DFT results

* LiRuSi2O6 in R3: SOGGA N(E) within ~0.2 eV of EF 0.499 states/eV per atom, electron spin polarization in an energy window around EF -97.00 %, max. atomic spin moment ms 0.758 μ_B